At the r²SCAN level, the (131) facet of Zr₃SiO (Cmcm) shows a surface energy per unit area of 1.81 J m-2.
According to r²SCAN, BaSrBiSbO₆ (R3) has a volume of 15.3 Å3/atom.
According to r²SCAN, without spin-orbit coupling, at 300 K, Ag8Cd16Al7SbS32 (I-42m) has an electron DOS mass of 0.26 m_e and a m*_DOS,h of 5.23 m_e.
At the r²SCAN level, Ca2Rh12Si7 (P-6) shows a volume of 14.7 Å3/atom.
According to G0W0 from r²SCAN (with r²SCAN's spin-orbit coupling added), CdS (P6₃mc) has a calculated lowest direct energy gap at the G0W0 level including spin–orbit interaction of 2.38 eV and a calculated difference between the direct and fundamental band gaps (G0W0+SOC) of 0.00 eV.
According to r²SCAN, Y₄Pt₃Ga (Pm) has a ΔHf of -1.19 eV atom⁻¹.
According to r²SCAN+rVV10, ordered Bi₂Se₀.₅S₂.₅ (C2/m) has a ΔHf of -0.35 eV atom⁻¹.
At the r²SCAN level, the (201) facet of Pd₅GaAs (P4/mmm) shows a surface energy per unit area of 1.40 J m-2.
According to r²SCAN, ScMoO₄ (C2/m) has a modulus of rigidity (G) of 90 GPa and a Young modulus of 235 GPa.
At the r²SCAN level, the (110) surface of Ga3O3N (Imm2) shows a surface energy per unit area of 1.42 J m-2.
According to r²SCAN, NiIr₃Sb₈ (P2/m) has a modulus of rigidity (G) of 54 GPa and a Young modulus of 141 GPa.
According to r²SCAN, UCo₂ (Fd3̄m) has a highest magnetic moment on any atom of 1.37 μ_B, a spontaneous magnetization of 0.23 T, an absolute spin polarisation at the Fermi level of 20 % and an energy gain of the FM state over the most stable alternative spin configuration of 70 meV per magnetic atom.
According to r²SCAN, GdNiGa₂ (Cmcm) has a magnetization M of 1.81 μB per atom.
According to r²SCAN, ordered Mg₀.₈Hg₀.₂S (Cmc2₁) has an effective mass of electrons of 0.36 m_e.
According to the study of adsorption in HSE06 (starting from r²SCAN's structures), the (121) surface of Y3Pt4Si4 (Immm) has a CO adsorption energy (HSE06) of -1.098 eV.
At the r²SCAN level, Pd₄Ge (P1̄) shows a ΔHf of -0.34 eV atom⁻¹.